1. YbBaSi4N7 [P63mc]: r²SCAN and HSE06 highest polar longitudinal frequency 1057 cm-1